Computed values

r2SCAN meta-GGA gives the 197Au Mössbauer spectrum of Au2Zn8Sn (C2/m) a nuclear quadrupole splitting of Au of -0.69 mm/s, an electric field gradient V$_{zz}$ at Au of -6.39 ×10²¹ V/m² and a (V$_{xx}$ − V$_{yy}$)/V$_{zz}$ at the Au site of 0.36.
r2SCAN meta-GGA gives LaCrSi (Pnma, No. 62) a Neel temperature of 825 K, a T$_{MFA}$ of 1120 K and a magnon bandwidth W of 164 meV.
r2SCAN + SOC predicts that MoFe2GaN (P4/mmm) has a Ga orbital moment for magnetization along the a axis of -0.004 μ_B.
r2SCAN + SOC predicts that Mn$_{2}$Ni$_{5}$Ge (Pbam, No. 55) has an orbital moment per Mn atom (M ∥ c) of 0.015 μ_B and a Mn orbital moment for magnetization along the a axis of 0.016 μ_B.
r2SCAN meta-GGA predicts that La$_{2}$Os$_{2}$Ge$_{2}$C (C2/m, No. 12) has an absolute value of the nuclear quadrupole coupling constant of osmium of 276 MHz and a position of the highest-frequency peak in the osmium NQR spectrum of 142 MHz.
r2SCAN meta-GGA gives YIn3 on Si(110) an interfacial energy per unit area (γ$_{int}$) of 0.73 J/m2.
r2SCAN + SOC gives CuCrO$_{2}$ (C2/m, No. 12) a magnetocrystalline anisotropy coefficient of 0.073 MJ/m³ and a magnetocrystalline anisotropy energy of 0.020 meV per magnetic atom.
HSE06 hybrid DFT predicts that calcium incorporated on the hafnium site in melt-quenched amorphous Hf$_{33.33}$O$_{66.67}$ (site average) (remark: this method failed its lab check; a learned potential made the glass) has a charge-state transition level (0/-) referenced to the VBM of 2.21 eV, a charge-state transition level (0/-) under the CBM of 3.44 eV, a charge-state transition level (-/2-) referenced to the VBM of 1.12 eV, a charge-state transition level (-/2-) under the CBM of 4.53 eV, a charge-state transition level (0/2-) referenced to the VBM of 1.67 eV and a charge-state transition level (0/2-) under the CBM of 3.99 eV.
r2SCAN meta-GGA gives Gd2Zn(SO4)2(TeO3)2 (P-1) (at 300 K) a lattice thermal conductivity κ$_{L}$ of 2.0 W/mK, an isotopically pure κ$_{ph}$ of 2.0 W/mK, a polycrystalline lattice thermal conductivity (100 nm grain size) of 1.6 W/mK, a lattice contribution to the thermal diffusivity of 0.95 mm²/s and a heat-capacity-weighted anharmonic linewidth (% of frequency) of 2.5.
r2SCAN + SOC predicts that Hf$_{4}$Co$_{2}$In$_{4}$Sn (P2/m, No. 10) has an orbital contribution to the Co magnetic moment with spins oriented along [0.72 0 1] of 0.065 μ_B and an orbital contribution to the Co magnetic moment with spins oriented along [1 0 −0.43] of 0.060 μ_B.
HSE06 hybrid DFT predicts that W on Ge's site in amorphous GeO2 (remark: this method missed its lab check; a learned potential made the glass; often inside a band) has a spread (1σ) across sites of the vertical defect level above E$_{v}$ for charge +1 to 0 of 0.15 eV.
r2SCAN+rVV10 gives the Cu (111)–K-terminated cubic perovskite-structured KMgF$_{3}$ (001) interface an interfacial spacing d of 3.01 Å.
r2SCAN meta-GGA gives Ca$_{2}$RhIrO$_{6}$ (C2/m, No. 12) an electric field gradient V$_{zz}$ at Ir of -3.04 ×10²¹ V/m², a (V$_{xx}$ − V$_{yy}$)/V$_{zz}$ at the Ir site of 0.69, an absolute value of the nuclear quadrupole coupling constant of iridium of 60.0 MHz and a position of the highest-frequency peak in the iridium NQR spectrum of 32.3 MHz.
r2SCAN+U shifted to the HSE06 gap gives Ag$_{5}$Fe$_{2}$F$_{12}$ (C2/m, No. 12) an α$_{direct}$ at λ = 589 nm of 15 per μm.
r2SCAN meta-GGA predicts that Sr$_{5}$Ge$_{2}$As (I4/mcm, No. 140) has a NN Ge–Ge separation of 2.66 Å, a closest Sr–Ge contact distance of 3.25 Å and a closest Sr–As contact distance of 3.44 Å.
r2SCAN shifted to the HSE06 gap gives PaNpO$_{4}$ (R$\bar{3}$m, No. 166) a refractive index at 589 nm (E ⊥ c) of 2.38 and a refractive index n in the crystallographic c direction at λ = 589 nm of 3.57.
r2SCAN with HSE06 band edges predicts that niobium incorporated on the molybdenum sublattice in MoTeO$_{6}$ (R$\bar{3}$, No. 148) (reservoirs: phases into which the host would decompose) has a defect formation energy at the valence band maximum (q = -1) of 2.08 eV.
r2SCAN meta-GGA predicts that SrPdAuGa2 (P4/nmm) has an electric field gradient V$_{zz}$ at Au of 8.00 ×10²¹ V/m², a (V$_{xx}$ − V$_{yy}$)/V$_{zz}$ at the Au site of 0.00, an absolute value of the nuclear quadrupole coupling constant of gold of 106 MHz and a position of the highest-frequency peak in the gold NQR spectrum of 52.9 MHz.
r2SCAN+rVV10 gives ThIBr (P3m1, No. 156) a calculated band-gap energy of 0.42 eV.
r2SCAN+rVV10 with HSE06 band edges predicts that manganese incorporated on the calcium sublattice in SrCa$_{8}$As$_{6}$ (R$\bar{3}$, No. 148) (18f (0.0, 0.34, 0.78), growth conditions giving the lowest defect formation energy) (remark: further charges may be stable) has a defect formation energy at the valence band maximum (q = +3) of 1.10 eV, a defect formation energy at the valence band maximum (q = +2) of 0.83 eV, a defect formation energy at the valence band maximum (q = +1) of 0.62 eV and a defect formation energy at the valence band maximum (q = 0) of 0.58 eV.
r2SCAN meta-GGA predicts that the 197Au nuclear gamma resonance (NGR) spectrum of Ca$_{3}$AuZn$_{3}$ (C2/m, No. 12) has a nuclear quadrupole splitting of Au of -1.34 mm/s, an electric field gradient V$_{zz}$ at Au of -11.4 ×10²¹ V/m² and a (V$_{xx}$ − V$_{yy}$)/V$_{zz}$ at the Au site of 0.83.
r2SCAN + SOC predicts that La$_{2}$CrPd$_{3}$As$_{4}$ (P$\bar{4}$m2, No. 115) has an orbital moment per Cr atom (M ∥ c) of -0.020 μ_B, a La orbital moment for magnetization along the a axis of -0.004 μ_B and a Cr orbital moment for magnetization along the a axis of -0.013 μ_B.
r2SCAN + SOC gives Ni$_{3}$Pt$_{2}$ (I4/mmm, No. 139) an orbital moment per Pt atom (M ∥ c) of 0.059 μ_B and a Pt orbital moment for magnetization along the a axis of 0.077 μ_B.
r2SCAN meta-GGA gives Sc$_{3}$PtCu$_{2}$In$_{3}$ (P$\bar{6}$2m, No. 189) an electric field gradient V$_{zz}$ at Pt of 17.7 ×10²¹ V/m² and a (V$_{xx}$ − V$_{yy}$)/V$_{zz}$ at the Pt site of 0.00.
r2SCAN meta-GGA gives CaNiN (P4$_{2}$/mmc, No. 131) a bulk elastic modulus of 114 GPa.
As measured, CuInTe2 (I-42d) has an electronic permittivity of 9.2 (298 K). r2SCAN+rVV10 with independent particles and G0W0's gap predicts that CuInTe2 (I-42d) (on the r2SCAN+rVV10 structure) has a high-frequency dielectric constant of 10.4.
r2SCAN meta-GGA gives fluorine interstitial at the NiSi(010)/Si(001) interface (0.84×10¹⁴ cm⁻²) (remark: another sort of site lies lower; an idealized interface; this method failed its lab check) an interface segregation energy E$_{seg}$ with respect to bulk Si of -1.26 eV, a bulk-to-interface segregation energy ΔE$_{seg}$ (NiSi bulk reference) of -2.85 eV and an electron barrier change due to interface doping, Φ$_{Bn}$(doped) − Φ$_{Bn}$(clean) of -0.06 eV.
r2SCAN+rVV10 with HSE06 band edges predicts that TiO$_{2}$ (100) [P4$_{2}$/mnm] with a rhombohedral Bi$_{2}$Te$_{3}$ (0001) overlayer has a VBO (film relative to the substrate) of 2.75 eV and a CBO (film relative to the substrate) of -0.54 eV.
r2SCAN meta-GGA predicts that TaNb6Ir (Cmmm) has an absolute value of the nuclear quadrupole coupling constant of iridium of 17.2 MHz and a position of the highest-frequency peak in the iridium NQR spectrum of 9.29 MHz.
r2SCAN meta-GGA gives Y$_{2}$VO$_{4}$(PO$_{4}$) (I$\bar{4}$m2, No. 119) a root-mean-square displacement of Y along one axis at 298 K of 0.066 Å, a root-mean-square displacement of V along one axis at 298 K of 0.063 Å, a root-mean-square displacement of P along one axis at 298 K of 0.064 Å and a root-mean-square displacement of O along one axis at 298 K of 0.089 Å.
r2SCAN+rVV10 predicts that cubic Cu$_{3}$Au (100) on top of orthorhombic Ba$_{2}$PdF$_{6}$ (100) (remark: this method failed a lab check: work of separation) has a work of interfacial separation of 0.62 J/m2.
r2SCAN with HSE06 band edges gives a hydrogen self-interstitial in K$_{2}$Zn(H$_{2}$P$_{2}$O$_{7}$)$_{2}$·2H$_{2}$O (P$\bar{1}$, No. 2) (in the growth environment that most promotes this defect) a defect formation energy at the valence band maximum (q = -1) of 5.91 eV.